Simulation summary

surface reaction CH2CHCH_ads → CH2CHC_ads + H_ads on CoSi(100), Co/Si termination by rev-vdW-DF2 → C-H distance in the transition state (breaking bond) 1.56 Å, magnitude of the transition state's imaginary frequency (rigid slab) 775 cm-1, net Bader charge on the adsorbate in the transition state -1.38 e, zero-point correction to the forward barrier -0.17 eV
interstitial H in amorphous Ga-Zn oxide (Ga:Zn = 1:1), charge 0, with H bonded to Zn at 1.79 Å, Zn at 1.90 Å, Zn at 2.21 Å, and 2.42 Å from the nearest O by DFT (r2SCAN) (remark: a learned potential made the glass) → Bader charge of H -0.22 e
reaction of the F⁻ anion with GeH3–SnH3 (model compound for GeSn) that cleaves the Ge–Sn linkage in water, 3 further explicit waters, etchant at 1 mol/L, direct path with no adduct by ωB97M-V/SMD//B3LYP-D4 (remark: this method missed its lab check) → gas-phase electronic part of the Gibbs energy barrier at 25 °C 30.0 kJ/mol, continuum solvation part of the Gibbs energy barrier at 25 °C 79.0 kJ/mol, zero-point part of the Gibbs energy barrier at 25 °C -9.2 kJ/mol, thermal enthalpy part of the Gibbs energy barrier at 25 °C 1.6 kJ/mol, entropic (-TΔS) part of the Gibbs energy barrier at 25 °C 44.3 kJ/mol
am-InGaZnO4, In atom (bonded to 6 O; 2.59 Å from the defect) at interstitial H (charge +1; as a hydroxyl; nearest metals Zn at 2.2 Å, In at 2.6 Å, Ga at 2.7 Å, In at 2.8 Å and Ga at 2.9 Å) by DFT (r2SCAN) (remark: such values missed their lab check, which had only other elements; a learned potential made the glass) → quadrupole coupling C_Q of ¹¹⁵In -248 MHz, field-gradient asymmetry η 0.48